| Compound | Space group | System | Method | Result |
|---|---|---|---|---|
| strontium gallium arsenide SrGa2As2 | P2/m, monoclinic | - | DD-RSH-CAM with spin-orbit coupling | calculated DD-RSH-CAM direct–fundamental gap difference E_g,dir − E_g 0.00 eV |
| ZrOSe | P213, cubic | (211)-oriented surface | r²SCAN | γ_surf 0.89 J/m^2 |
| copper cadmium selenide CuCd4Se5 | I-4, tetragonal | - | r²SCAN | E_f -0.60 eV/atom |
| skutterudite NiP3 | - | - | r²SCAN | bulk modulus B 127 GPa |
| gallium vanadium oxide Ga2VO4 | Imma, orthorhombic | - | r2SCAN+U+rVV10 | total magnetic moment per atom 0.00 μ_B/atom |
| Y4Pd3Al16 intermetallic | P4/mmm, tetragonal | (101)-oriented surface | GGA-PBEsol | work function φ 4.18 eV |
| Al2Si2O7 | C2/c, monoclinic | - | HSE06 | static relative permittivity 6.3 |
| thallium vanadium sulfide TlVS2 | Amm2, orthorhombic | - | r²SCAN | bulk modulus B 46 GPa |
| calcium silver germanide CaAg6Ge2 | P-3m1, trigonal | (10-12)-oriented surface | r2SCAN+rVV10 | γ_surf 1.11 J/m^2 |
| CaMg2(AsO4)2 | R-3, rhombohedral | - | r²SCAN | E_f -2.25 eV/atom |
| beryllium gallium oxide BeGa2O4 | R-3, rhombohedral | - | r²SCAN | E_f -2.33 eV/atom |
| sodium gold oxide NaAu3O4 | Pm-3n, cubic | - | r²SCAN | total magnetic moment per atom 0.00 μ_B/atom |